Simulation summary

[SevenNet-0 (machine-learned potential)] TiCoNiSi₆ in P3m1, no. 156, -1% axial strain in the [11̄00] direction: average volume per atom = 14.2 Å³/atom